Calculations on a (010) slab of Au₃Sb₂ (#55) (12.6 Å thick film) with DFT (PBEsol) yield a computed VBM–CBM gap of 0.00 eV.